Calculated properties

When tetragonal Ga1 Ir2 Mn4 Ru1 (space group I-4m2, No. 119) is calculated with DFT (r2SCAN), the shear modulus is 66 GPa and the Young's modulus is 175 GPa.

When tetragonal Al4 Fe1 Ru5 (space group P4/mmm, No. 123) is calculated with DFT (r2SCAN), the shear modulus is 120 GPa and the Young's modulus is 305 GPa.